PBEsol + Boltzmann transport with a constant relaxation time run on orthorhombic AgCa2Si3 [Fmmm], relaxed using the r2SCAN functional, a the shortest axis and c the longest (remark: the same calculation in r2SCAN missed its lab check on Hall coefficients for a constant mean free path; the mean Hall coefficient's sign depends on the scattering that is assumed; so anisotropic that a polycrystal's value can lie far from the mean) finished: ordinary Hall coefficient R_0 at 295 K in a weak field parallel to a (negative for electron-like carriers) = 3.98 ×10⁻¹⁰ m³/C, low-field ordinary Hall constant at 295 K for a field applied along the b direction (positive if hole-like) = -13.4 ×10⁻¹⁰ m³/C, initial slope dρ_H/dB of the ordinary Hall resistivity at 295 K for B ∥ c (negative if electron-like) = 13.8 ×10⁻¹⁰ m³/C, orientationally averaged weak-field ordinary Hall coefficient at 295 K = 1.45 ×10⁻¹⁰ m³/C
rev-vdW-DF2 run on scission of AlBr2I* into AlBr2* and I* on γ-TiAl(110) terminated by Al (remark: this method missed its lab check; the saddle is mainly another motion than the bond's breaking) finished: E_TS − E_IS, with the adsorbed reactant as initial state = 0.06 eV, saddle-point energy with respect to the gaseous reactant = -2.13 eV
r2SCAN+rVV10 run on 0.25 ML O(hcp)/Ru(0001)-(2×2), surface O atom (bonded to 3 Ru, and to Hf of the adsorbate; 0.1 Å above the adsorbate-free surface's top heavy atom) beside intact adsorbed Hf(NMe2)4, θ = 0.99 nm⁻² finished: minimum bond distance r_min(O–Ru) = 2.08 Å, length of the longest oxygen–ruthenium bond = 2.09 Å, distance from surface O to the bonded Hf atom of the adsorbate = 2.18 Å
r2SCAN+rVV10//rev-vdW-DF2 run on reaction Al(N(CH3)2)2(CH3)* → Al(N(CH3)2)(CH3)* + N(CH3)2* on Al-terminated Al3Ta(110) (remark: the same calculation in rev-vdW-DF2 missed its lab check) finished: E_TS − E_IS, with the adsorbed reactant as initial state = 0.91 eV, saddle-point energy with respect to the gaseous reactant = -2.18 eV
HSE06 (relaxed in HSE06) run on nitrogen incorporated in place of oxygen in an amorphous InGaZnO4 network quenched at 270 kelvin per picosecond, O site whose first coordination shell was Zn, Zn, In and Ga at 2.00, 2.00, 2.09 and 2.26 Å, respectively (remark: a learned potential made the glass; not checked against measurements, and a related check on crystals missed; one site in one model; includes a lasting rearrangement of the glass) finished: (0/+) CTL below the CBM = 0.40 eV, (-/+) CTL above the VBM = 1.91 eV, (0/+) CTL above the VBM = 1.96 eV
r2SCAN+rVV10 run on clean W(110) surface, reaction Mo(MeCp)(CO)2(NO) → O* + C8H7MoNO2* (Mo(MeCp)(CO)2(NO) = dicarbonyl(methylcyclopentadienyl)(nitrosyl)molybdenum) at a full inhibitor layer of (dimethylamino)trimethylsilane (bound by SiMe3(NMe2) → SiC5H14N* + ½ H2; 2.0 per nm²), 1.48 nm² supercell (remark: not checked against measurements; the inhibitors move aside, over an unknown barrier) finished: adsorbed-product state energy with respect to the isolated reactants = -4.91 eV
r2SCAN run on cadmium interstitial in amorphous InGaZnO4, charge: +2, configurational average over supercells (remark: a learned potential made the glass) finished: Bader net charge q_B of Cd at the initial site of the migration path = 1.29 e, total magnetic moment in the initial state of migration = 0 μB, shortest interatomic distance to Cd in the initial state of migration = 2.18 Å, host strain energy at the start of the migration path = 2.15 eV
PBEsol run on silver, vacancy-mediated Zr diffusion on the Ag sublattice, path: the lowest for long-range travel (remark: a rival form or path lies close; this method missed its lab check) finished: migration volume (positive if pressure raises the barrier) = 0.6 Å³, strain derivative of the migration barrier for biaxial strain in the (111) plane (tensile positive), minimum over orientations = -28 meV/%, highest slope of migration energy vs. tensile biaxial strain in the (111) plane among hop orientations = 19 meV/%, minimum strain derivative of the migration barrier over orientations, uniaxial stress along [100] (tensile strain positive) = -64 meV/%, largest (most positive) strain coefficient of the migration energy among orientations, under uniaxial tension along [100] = 31 meV/%